We ran HISS on the (10-10) facet of In3RhIr2Mg3 (P-62m) (film 13.2 angstroms in thickness) and found that its theoretical E_gap is 0.00 eV. When SnAlZn2Ca (F222) is calculated with DFT (PBEsol) (remark: doubtful: it relaxed to a cell whose proportions differ from the given one's by over 8%), the theoretical E_gap is 0.00 eV. When HfNbTaTiC4 (P-1) is calculated with r2SCAN meta-GGA, the theoretical E_gap is 0.00 eV. We ran HISS+SOC on the (010) facet of CdPb2SeTe2 (Imm2) (film 9.3 angstroms in thickness) and found that its theoretical E_gap is 0.80 eV. When In3BiS6 (P21/m) is calculated with DFT (PBEsol), the theoretical E_gap is 1.49 eV. We ran HSE06 hybrid DFT on Ir3Ca5S12 (P-62m) and found that its theoretical E_gap is 0.00 eV. When a 2D slab of Hf3S4Se2 (P31m) (4L) is calculated with HSE06+D3, the theoretical E_gap is 1.61 eV. We ran HSE06+D3(BJ) on Bi2Sb4Se3Te6 (Cm) and found that its theoretical E_gap is 0.44 eV.